First-principles data

Si<sub>0.5</sub>Ge<sub>0.5</sub>(100): OH on each dimer Si, H on each dimer Ge, on alternate sides of the row, etch step (*GeH)(*Si)2Si(OH) + H2O(g) → (*Si)2Si(OH)2 + *GeH2 (H2O breaking the Si-Ge dimer bond), at a site where one Si atom starts bonded to O at 1.66, Si at 2.35, Si at 2.37, Ge at 2.47 Å, 1.22 nm² cell
functional: transition-state theory on ωB97M-V//r²SCAN+rVV10
remark: r2SCAN+rVV10 missed its lab check on barriers; one random arrangement of the alloy
common logarithm of the reaction frequency per free site in s⁻¹ at 25 °C, gas supplied at 1 Torr: -11.1
common logarithm of the reaction frequency per free site in s⁻¹ at 250 °C, gas supplied at 1 Torr: -5.4
common logarithm of the reaction frequency per free site in s⁻¹ at 600 °C, gas supplied at 1 Torr: -2.2
log10 k<sub>ads</sub>→TS (s⁻¹) at 25 °C, adsorbed state as reactant: -10.3
log10 k<sub>ads</sub>→TS (s⁻¹) at 250 °C, adsorbed state as reactant: -0.7
log10 k<sub>ads</sub>→TS (s⁻¹) at 600 °C, adsorbed state as reactant: 4.4